First-principles data

Within r2SCAN+rVV10, wurtzite Al0.75Sc0.25N with B on 12.5% of the cation sites (stress-free, one quasi-random Al30Sc12B6N48 cell, single domain) (remark: not checked against measurements) is found to have a stiffness coefficient C11 of 305 GPa, a stiffness coefficient C12 of 146 GPa, a stiffness coefficient C13 of 128 GPa, a stiffness coefficient C33 of 230 GPa and a stiffness coefficient C44 of 108 GPa. Within DFT (PBEsol), wurtzite Al<sub>0.75</sub>Sc<sub>0.25</sub>N with 4.17% Mg and 4.17% Hf on the cation sublattice (stress-free, one quasi-random Al32Sc12Hf2Mg2N48 cell, single domain) (remark: not checked against measurements) is found to have a stiffness coefficient C11 of 296 GPa, a stiffness coefficient C12 of 144 GPa, a stiffness coefficient C13 of 129 GPa, a stiffness coefficient C33 of 200 GPa and a stiffness coefficient C44 of 95 GPa. polar orthorhombic (Pca21) HfO2 with Y on 6.25% of the cation sites and Ta on 6.25% of the cation sites ((001) film at 0% biaxial strain, one quasi-random Hf28Y2Ta2O64 cell, single domain, axis 1 the long one and 3 along the polarization as counted from fluorite) was studied in r2SCAN+rVV10 (remark: not checked against measurements), where its stiffness coefficient C11 equals 397 GPa, its stiffness coefficient C22 equals 410 GPa, its stiffness coefficient C33 equals 396 GPa, its stiffness coefficient C23 equals 133 GPa, its stiffness coefficient C13 equals 118 GPa and its stiffness coefficient C12 equals 154 GPa. Within DFT (PBEsol), polar orthorhombic (Pca21) Hf0.5Zr0.5O2 with Ge on 6.25% of the cation sites ((001) film at +2% biaxial strain, one quasi-random Hf15Zr15Ge2O64 cell, single domain, axis 1 the long one and 3 along the polarization as counted from fluorite) (remark: not checked against measurements) is found to have a stiffness coefficient C11 of 189 GPa, a stiffness coefficient C22 of 341 GPa, a stiffness coefficient C33 of 333 GPa, a stiffness coefficient C23 of 116 GPa, a stiffness coefficient C13 of 57 GPa and a stiffness coefficient C12 of 62 GPa. Within r2SCAN+rVV10, polar orthorhombic (Pca21) Hf<sub>0.5</sub>Zr<sub>0.5</sub>O<sub>2</sub> with V on 12.5% of the cation sites and N on 6.25% of the anion sites (stress-free, one quasi-random Hf14Zr14V4O60N4 cell, single domain, axis 1 the long one and 3 along the polarization as counted from fluorite) (remark: not checked against measurements) is found to have a stiffness coefficient C11 of 259 GPa, a stiffness coefficient C22 of 371 GPa, a stiffness coefficient C33 of 365 GPa, a stiffness coefficient C23 of 130 GPa, a stiffness coefficient C13 of 77 GPa and a stiffness coefficient C12 of 108 GPa. Ce-alloyed polar Pca2₁ HfO<sub>2</sub> with Ce on 12.5% of cation sites ((111) film at 0% biaxial strain, one quasi-random Hf28Ce4O64 cell, single domain, axis 1 the long one and 3 along the polarization as counted from fluorite) was studied in r2SCAN+rVV10 (remark: not checked against measurements), where its stiffness coefficient C11 equals 374 GPa, its stiffness coefficient C22 equals 398 GPa, its stiffness coefficient C33 equals 390 GPa, its stiffness coefficient C23 equals 139 GPa, its stiffness coefficient C13 equals 121 GPa and its stiffness coefficient C12 equals 152 GPa. Within DFT (PBEsol), wurtzite AlN with Li on 4.17% of the cation sites and Ti on 8.33% of the cation sites (stress-free, one quasi-random Al42Ti4Li2N48 cell, single domain) (remark: not checked against measurements) is found to have a stiffness coefficient C11 of 340 GPa, a stiffness coefficient C12 of 132 GPa, a stiffness coefficient C13 of 113 GPa, a stiffness coefficient C33 of 297 GPa and a stiffness coefficient C44 of 102 GPa. Within DFT (PBEsol), wurtzite AlN doped with 8.33% B on the cation sites (stress-free, one quasi-random Al44B4N48 cell, single domain) (remark: not checked against measurements) is found to have a stiffness coefficient C11 of 395 GPa, a stiffness coefficient C12 of 140 GPa, a stiffness coefficient C13 of 112 GPa, a stiffness coefficient C33 of 367 GPa and a stiffness coefficient C44 of 117 GPa. wurtzite ZnO doped with 8.33% Ca on the cation sites ((0001) film at -1% biaxial strain, one quasi-random Zn44Ca4O48 cell, single domain) was studied in DFT (PBEsol) (remark: not checked against measurements), where its stiffness coefficient C11 equals 192 GPa, its stiffness coefficient C12 equals 122 GPa, its stiffness coefficient C13 equals 111 GPa, its stiffness coefficient C33 equals 204 GPa and its stiffness coefficient C44 equals 32 GPa. wurtzite AlN with 8.33% Mg and 8.33% Si on the cation sublattice ((0001) film at -2% biaxial strain, one quasi-random Al40Mg4Si4N48 cell, single domain) was studied in DFT (r2SCAN) (remark: not checked against measurements), where its stiffness coefficient C11 equals 429 GPa, its stiffness coefficient C12 equals 164 GPa, its stiffness coefficient C13 equals 107 GPa, its stiffness coefficient C33 equals 418 GPa and its stiffness coefficient C44 equals 110 GPa. Within hybrid DFT (HSE06), wurtzite Al<sub>0.75</sub>Sc<sub>0.25</sub>N with 8.33% Mg and 8.33% Hf on the cation sublattice (stress-free, one quasi-random Al28Sc12Hf4Mg4N48 cell, single domain) (remark: not checked against measurements) is found to have a stiffness coefficient C11 of 298 GPa, a stiffness coefficient C12 of 145 GPa, a stiffness coefficient C13 of 133 GPa, a stiffness coefficient C33 of 187 GPa and a stiffness coefficient C44 of 102 GPa. Within DFT (r2SCAN), Ge-alloyed polar Pca2₁ Hf<sub>0.25</sub>Zr<sub>0.75</sub>O<sub>2</sub> with Ge on 6.25% of cation sites (stress-free, one quasi-random Zr23Hf7Ge2O64 cell, single domain, axis 1 the long one and 3 along the polarization as counted from fluorite) (remark: not checked against measurements) is found to have a stiffness coefficient C11 of 280 GPa, a stiffness coefficient C22 of 376 GPa, a stiffness coefficient C33 of 382 GPa, a stiffness coefficient C23 of 131 GPa, a stiffness coefficient C13 of 83 GPa and a stiffness coefficient C12 of 110 GPa. wurtzite Ga<sub>0.75</sub>Sc<sub>0.25</sub>N doped with 4.17% Y on the cation sites (stress-free, one quasi-random Ga34Sc12Y2N48 cell, single domain) was studied in r2SCAN+rVV10 (remark: not checked against measurements), where its stiffness coefficient C11 equals 287 GPa, its stiffness coefficient C12 equals 142 GPa, its stiffness coefficient C13 equals 121 GPa, its stiffness coefficient C33 equals 246 GPa and its stiffness coefficient C44 equals 77 GPa. Within DFT-LDA, polar orthorhombic (Pca21) ZrO2 with Y on 6.25% of the cation sites and Nb on 6.25% of the cation sites ((001) film at 0% biaxial strain, one quasi-random Zr28Y2Nb2O64 cell, single domain, axis 1 the long one and 3 along the polarization as counted from fluorite) (remark: not checked against measurements) is found to have a stiffness coefficient C11 of 390 GPa, a stiffness coefficient C22 of 386 GPa, a stiffness coefficient C33 of 365 GPa, a stiffness coefficient C23 of 131 GPa, a stiffness coefficient C13 of 126 GPa and a stiffness coefficient C12 of 161 GPa. Within DFT-LDA, polar orthorhombic (Pca21) Hf0.5Zr0.5O2 with Ca on 3.12% of the cation sites and compensating vacancies on 1.56% of the O sites ((001) film at +2% biaxial strain, one quasi-random Zr16Hf15CaO63 cell, single domain, axis 1 the long one and 3 along the polarization as counted from fluorite) (remark: not checked against measurements) is found to have a stiffness coefficient C11 of 315 GPa, a stiffness coefficient C22 of 369 GPa, a stiffness coefficient C33 of 347 GPa, a stiffness coefficient C23 of 116 GPa, a stiffness coefficient C13 of 102 GPa and a stiffness coefficient C12 of 109 GPa. Hf<sub>0.5</sub>Zr<sub>0.5</sub>O<sub>2</sub>:Ga (Pca2₁, 18.8% cation-site substitution, 4.69% of O sites vacant for charge balance) (stress-free, one quasi-random Hf13Zr13Ga6O61 cell, single domain, axis 1 the long one and 3 along the polarization as counted from fluorite) was studied in DFT (PBEsol) (remark: not checked against measurements), where its stiffness coefficient C11 equals 276 GPa, its stiffness coefficient C22 equals 322 GPa, its stiffness coefficient C33 equals 313 GPa, its stiffness coefficient C23 equals 110 GPa, its stiffness coefficient C13 equals 88 GPa and its stiffness coefficient C12 equals 118 GPa. Within hybrid DFT (HSE06), wurtzite GaN with 4.17% Mg and 4.17% Si on the cation sublattice (stress-free, one quasi-random Ga44Mg2Si2N48 cell, single domain) (remark: not checked against measurements) is found to have a stiffness coefficient C11 of 363 GPa, a stiffness coefficient C12 of 132 GPa, a stiffness coefficient C13 of 97 GPa, a stiffness coefficient C33 of 394 GPa and a stiffness coefficient C44 of 100 GPa. Hf<sub>0.5</sub>Zr<sub>0.5</sub>O<sub>2</sub>:Er (Pca2₁, 12.5% cation-site substitution, 3.12% of O sites vacant for charge balance) (stress-free, one quasi-random Hf14Zr14Er4O62 cell, single domain, axis 1 the long one and 3 along the polarization as counted from fluorite) was studied in DFT (r2SCAN) (remark: not checked against measurements), where its stiffness coefficient C11 equals 326 GPa, its stiffness coefficient C22 equals 380 GPa, its stiffness coefficient C33 equals 384 GPa, its stiffness coefficient C23 equals 131 GPa, its stiffness coefficient C13 equals 108 GPa and its stiffness coefficient C12 equals 138 GPa. wurtzite ZnO with 4.17% Li and 4.17% Ga on the cation sublattice (stress-free, one quasi-random Zn44Li2Ga2O48 cell, single domain) was studied in DFT-LDA (remark: not checked against measurements), where its stiffness coefficient C11 equals 213 GPa, its stiffness coefficient C12 equals 131 GPa, its stiffness coefficient C13 equals 115 GPa, its stiffness coefficient C33 equals 227 GPa and its stiffness coefficient C44 equals 38 GPa. Within DFT (r2SCAN), Hf<sub>0.5</sub>Zr<sub>0.5</sub>O<sub>2</sub>:Y (Pca2₁, 18.8% cation-site substitution, 4.69% of O sites vacant for charge balance) (stress-free, one quasi-random Hf13Zr13Y6O61 cell, single domain, axis 1 the long one and 3 along the polarization as counted from fluorite) (remark: not checked against measurements; the polar phase is strongly distorted; a more distorted form of the stress-free polar phase is lower) is found to have a stiffness coefficient C11 of 333 GPa, a stiffness coefficient C22 of 376 GPa, a stiffness coefficient C33 of 366 GPa, a stiffness coefficient C23 of 123 GPa, a stiffness coefficient C13 of 100 GPa and a stiffness coefficient C12 of 129 GPa. Within DFT (PBEsol), w-Zn<sub>0.67</sub>Mg<sub>0.33</sub>O with 8.33% Y and 4.17% compensating vacancies on the cation sublattice (stress-free, one quasi-random Zn26Mg16Y4O48 cell, single domain) (remark: not checked against measurements) is found to have a stiffness coefficient C11 of 176 GPa, a stiffness coefficient C12 of 103 GPa, a stiffness coefficient C13 of 95 GPa, a stiffness coefficient C33 of 157 GPa and a stiffness coefficient C44 of 38 GPa. Within hybrid DFT (HSE06), polar orthorhombic (Pca2_1) Hf<sub>0.5</sub>Zr<sub>0.5</sub>O<sub>2</sub>, La on 3.12% of cation sites, Al on 3.12% of cation sites, compensating O vacancies on 1.56% of O sites (stress-free, one quasi-random Hf15Zr15LaAlO63 cell, single domain, axis 1 the long one and 3 along the polarization as counted from fluorite) (remark: not checked against measurements) is found to have a stiffness coefficient C11 of 347 GPa, a stiffness coefficient C22 of 369 GPa, a stiffness coefficient C33 of 369 GPa, a stiffness coefficient C23 of 117 GPa, a stiffness coefficient C13 of 97 GPa and a stiffness coefficient C12 of 129 GPa. wurtzite ZnO with 4.17% Li and 4.17% B on the cation sublattice (stress-free, one quasi-random Zn44Li2B2O48 cell, single domain) was studied in DFT-LDA (remark: not checked against measurements), where its stiffness coefficient C11 equals 216 GPa, its stiffness coefficient C12 equals 130 GPa, its stiffness coefficient C13 equals 116 GPa, its stiffness coefficient C33 equals 235 GPa and its stiffness coefficient C44 equals 40 GPa. wurtzite AlN with 8.33% Li and 16.7% Hf on the cation sublattice (stress-free, one quasi-random Al36Hf8Li4N48 cell, single domain) was studied in hybrid DFT (HSE06) (remark: not checked against measurements), where its stiffness coefficient C11 equals 311 GPa, its stiffness coefficient C12 equals 129 GPa, its stiffness coefficient C13 equals 120 GPa, its stiffness coefficient C33 equals 228 GPa and its stiffness coefficient C44 equals 98 GPa. the ferroelectric orthorhombic phase of ZrO<sub>2</sub> with 6.25% Ge on cation sites, the dopants filling neighbouring cation layers perpendicular to [010] one after another (stress-free, Zr30Ge2O64 cell, single domain, axis 1 the long one and 3 along the polarization as counted from fluorite) was studied in DFT-LDA (remark: not checked against measurements), where its stiffness coefficient C11 equals 356 GPa, its stiffness coefficient C22 equals 389 GPa, its stiffness coefficient C33 equals 385 GPa, its stiffness coefficient C23 equals 134 GPa, its stiffness coefficient C13 equals 125 GPa and its stiffness coefficient C12 equals 153 GPa. Within r2SCAN+rVV10, wurtzite AlN with 8.33% Zn and 8.33% Si on the cation sublattice ((0001) film at -3% biaxial strain, one quasi-random Al40Zn4Si4N48 cell, single domain) (remark: not checked against measurements) is found to have a stiffness coefficient C11 of 454 GPa, a stiffness coefficient C12 of 185 GPa, a stiffness coefficient C13 of 114 GPa, a stiffness coefficient C33 of 466 GPa and a stiffness coefficient C44 of 104 GPa. wurtzite ZnO with Cd on 25% of the cation sites ((0001) film at +2% biaxial strain, one quasi-random Zn36Cd12O48 cell, single domain) was studied in r2SCAN+rVV10 (remark: not checked against measurements), where its stiffness coefficient C11 equals 184 GPa, its stiffness coefficient C12 equals 120 GPa, its stiffness coefficient C13 equals 106 GPa, its stiffness coefficient C33 equals 147 GPa and its stiffness coefficient C44 equals 35 GPa. Within DFT (r2SCAN), ZrO<sub>2</sub>:Sc (Pca2₁, 12.5% cation-site substitution, 3.12% of O sites vacant for charge balance) (stress-free, one quasi-random Zr28Sc4O62 cell, single domain, axis 1 the long one and 3 along the polarization as counted from fluorite) (remark: not checked against measurements; the polar phase is strongly distorted) is found to have a stiffness coefficient C11 of 307 GPa, a stiffness coefficient C22 of 381 GPa, a stiffness coefficient C33 of 394 GPa, a stiffness coefficient C23 of 129 GPa, a stiffness coefficient C13 of 96 GPa and a stiffness coefficient C12 of 126 GPa. Within DFT (r2SCAN), polar orthorhombic ZrO<sub>2</sub> (No. 29) with La on 6.25% of cation sites, filling adjacent cation planes perpendicular to the b axis one after another, and compensating vacancies on 1.56% of O sites (stress-free, Zr30La2O63 cell, single domain, axis 1 the long one and 3 along the polarization as counted from fluorite) (remark: not checked against measurements) is found to have a stiffness coefficient C11 of 314 GPa, a stiffness coefficient C22 of 359 GPa, a stiffness coefficient C33 of 359 GPa, a stiffness coefficient C23 of 124 GPa, a stiffness coefficient C13 of 94 GPa and a stiffness coefficient C12 of 123 GPa. wurtzite GaN doped with 4.17% B on the cation sites (stress-free, one quasi-random Ga46B2N48 cell, single domain) was studied in DFT-LDA (remark: not checked against measurements), where its stiffness coefficient C11 equals 376 GPa, its stiffness coefficient C12 equals 140 GPa, its stiffness coefficient C13 equals 102 GPa, its stiffness coefficient C33 equals 420 GPa and its stiffness coefficient C44 equals 100 GPa. wurtzite AlN doped with 16.7% B on the cation sites ((0001) film at -1% biaxial strain, one quasi-random Al40B8N48 cell, single domain) was studied in DFT (r2SCAN) (remark: not checked against measurements), where its stiffness coefficient C11 equals 461 GPa, its stiffness coefficient C12 equals 162 GPa, its stiffness coefficient C13 equals 121 GPa, its stiffness coefficient C33 equals 406 GPa and its stiffness coefficient C44 equals 131 GPa. wurtzite Al0.75Sc0.25N with Y on 16.7% of the cation sites ((0001) film at +2% biaxial strain, one quasi-random Al28Sc12Y8N48 cell, single domain) was studied in r2SCAN+rVV10 (remark: not checked against measurements), where its stiffness coefficient C11 equals 251 GPa, its stiffness coefficient C12 equals 134 GPa, its stiffness coefficient C13 equals 124 GPa, its stiffness coefficient C33 equals 168 GPa and its stiffness coefficient C44 equals 104 GPa.